Calculated properties

Cu$_{5}$ScS$_{4}$ [C2/m] / r²SCAN / mean atomic volume 16.1 Å^3/atom
Gd$_{2}$OS$_{2}$ [P2$_{1}$/c] / r²SCAN / heat of formation -2.88 eV atom⁻¹
alpha-lanthanum(III) sulfide / GGA-PBE / density ρ 4.93 g/cm3 / energy relative to competing phases -52 meV/atom / crystal binding energy relative to isolated atoms 5.74 eV atom⁻¹ [experimental value: density = 4.9 g/cm³ (α, pycnometry); La2S3 (phase not stated): cohesive energy = 6.04 eV per atom (heats of formation)]
Mg$_{2}$CdMnTe$_{4}$ [Pnma] / r²SCAN+rVV10 / heat of formation -0.75 eV atom⁻¹
Fr$_{4}$TlIBr$_{4}$ [P4mm] / r²SCAN+rVV10 / magnetic moment 0.00 Bohr magnetons per atom
PbBi2O4Br2 [C2/c] / HSE / calculated minimum direct energy gap 1.03 eV
Li4BO2I3 [Cm] / GGA-PBE / heat of formation -1.65 eV atom⁻¹
KPt2Au3 [P6/mmm] / r²SCAN / mean atomic volume 20.6 Å^3/atom